Formula & Space group & System & Functional & Remark & Result \\
\hline
Ca$_2$NF & I4$_1$/amd & - & SCAN & doubtful: it includes the strain energy of another functional's geometry & E$_f$ -2.3 eV per atom \\
CaCdO$_2$ & R-3m & - & SevenNet-l3i5 (machine-learned potential) & - & isotropic shear modulus μ (Hill approximation) 44.63 GPa; polycrystalline Young's modulus (Hill) 117.8 GPa; second-order elastic constant C$_{11}$ 180.5 GPa; second-order elastic constant C$_{12}$ 78.82 GPa; second-order elastic constant C$_{13}$ 72.14 GPa; second-order elastic constant C$_{33}$ 173.1 GPa \\
Li$_3$NbO$_4$ & I4/mmm & - & optB88-vdW & - & lowest ω$_{opt}$(Γ) (< 0 if imaginary) -126.8 cm⁻¹ \\
YSc$_2$GaN$_4$ & Cmmm & -2.4% (001) biaxial strain & r2SCAN & without LO-TO splitting & top zone-centre optical mode 649 cm⁻¹ \\
In$_3$SbTe$_2$ & Immm & under 0.5 GPa pressure & BLYP & - & mean density of states in a window of roughly ±0.2 eV centred on E$_F$ 0.358 states/eV per atom \\
InGa2AsBi2 & I-4m2 & - & MS-B86bl & - & cell volume per atom 31 A^3/atom \\
LaNiRuSn2 & I-4m2 & - & MACE-MPA-0 (machine-learned potential) & - & cell volume per atom 22 A^3/atom \\
InAl$_3$SbAs$_3$ & P3m1 & +1.5% (10-10) biaxial strain & HSE06 & without LO-TO splitting & top zone-centre optical mode 366 cm⁻¹ \\
GeHfO3 & P21/m & - & PBEsol & - & directionally averaged long-wavelength refractive index 2.318 \\
Ba2Ca2AgAu3Bi4 & Cm & - & PET-OMat-S (machine-learned potential) & - & E$_f$ -0.7 eV per atom \\
NbRuCu$_4$ & F-43m & - & SevenNet-0 (machine-learned potential) & - & polycrystalline longitudinal elastic wave velocity v$_l$ 4.535 km s⁻¹; aggregate shear-wave velocity V$_S$ 1.660 km s⁻¹; Θ$_D$ (elastic) 238.8 K \\
Ir$_2$RhP$_3$I$_5$Cl & Cm & - & LDA & - & E$_f$ -0.6 eV per atom \\